Computed values

XeF2 (I4/mmm) (-1.5% uniaxial strain along [001]) was studied in rVV10, where its orientationally averaged effective hole mass (harmonic average) equals 1.393 mₑ, its total energy per atom referenced to zero strain equals 0.741 meV per atom and its tension-positive uniaxial stress equals -0.780 GPa.

Within GAM, TaCuAgLiTe4 (P222) (remark: doubtful: it includes the strain energy of another functional's geometry) is found to have a formation energy per atom of -0.19 eV/atom.

PtNbSe2Te2 (P-3m1) was studied in HSE, where its density of states within about 0.2 eV of the Fermi energy equals 0.297 states/eV per atom.

Within PET-MAD-S 1.6 (machine-learned potential), ordered Sc3As2Te0.5S0.5 (C2/m) (ε_[001] = +1%, uniaxial) is found to have a cell volume per atom of 20.9 Å³/atom.

Within WC, Sc2MnZn (Cmmm) (spins parallel) is found to have a density of states within about 0.4 eV of the Fermi energy of 1.100 states/eV per atom, a spin polarisation near the Fermi level of -44.76 % and a largest atomic spin magnetic moment of 2.024 Bohr magnetons.

Mg3Hg2S5 (I-4m2) (on the lattice of Mg3Hg2Se5) was studied in PET-MAD-S 1.6 (machine-learned potential), where its VRH shear modulus G equals 19.79 GPa, its isotropic Young's modulus in the Voigt–Reuss–Hill (VRH) scheme equals 48.69 GPa, its stiffness matrix element C11 equals 60.27 GPa, its stiffness matrix element C12 equals 8.22 GPa, its stiffness matrix element C13 equals 21.95 GPa and its stiffness matrix element C33 equals 45.76 GPa.

Within optB88-vdW, CoGeSi (P63/mmc) is found to have a density of states within about 0.2 eV of the Fermi energy of 0.581 states/eV per atom.

Within mBEEF, Al3InBAs5 (R3m) is found to have a cell volume per atom of 22.1 Å³/atom.